First-principles data

DFT (r2SCAN) run on Sr₃Cu₄Ge₄ [Immm] finished: modulus of elasticity in shear = 37 GPa, Young's modulus = 93 GPa
DFT (r2SCAN) run on BaRu₂O₆ [P3̄1m] finished: net magnetization = 0.00 μB per atom
DFT (r2SCAN) run on TaV₅C₃ [C2/m], (0 1 0)-oriented surface finished: surface energy = 2.83 J m⁻²
DFT (r2SCAN) run on ordered Sr₀.₇₅Ca₀.₂₅TiO₃ [Pm] finished: cell volume per atom = 11.8 Å³ per atom
DFT (r2SCAN) run on spinel magnesium cobaltite, (1 0 0)-oriented surface, ISPIN = 1 (remark: may be polar) finished: surface energy = 2.18 J m⁻²
r2SCAN+rVV10 run on chlorotrifluorosilane (SiClF₃) [P2₁], (1 0 1)-oriented surface finished: surface energy = 0.09 J m⁻²
r2SCAN+DMFT at 600 K with a fixed double counting run on YCo₂Zn₁₀ [Fmmm] finished: share of the density of states projected onto magnetic ions at the poorer gap edge in dynamical mean-field theory (0 if there is no gap or a wide band sets it) = 0.00 %
DFT (r2SCAN) run on Ca₂In [Pnma], (2 1 0)-oriented surface finished: surface energy = 0.66 J m⁻²
derived from the RPA on formation and cohesion (on r2SCAN's orbitals) run on La₂MgGeO₆ [R3̄] finished: E_form(RPA) normalised by the number of O atoms = -5.21 eV
DFT (r2SCAN) run on Mn₃Al₂B₂ [Cmmm] finished: cell volume per atom = 10.9 Å³ per atom
hybrid DFT (HSE06) run on Sr₃AsP₂ [P6̄2m] finished: calculated energy gap = 1.07 eV
DFT (r2SCAN) run on rhodium germanide (RhGe) [Pnma] finished: modulus of elasticity in shear = 64 GPa, Young's modulus = 170 GPa